Calculated properties

r2SCAN gives NaGaGe [P63/mmc] a gap slope with pressure of 4.1 meV/GPa, a calculated gap slope with log volume of -0.12 eV, a calculated least direct gap slope with log volume of -0.23 eV and a hydrostatic bulk modulus of 27.8 GPa.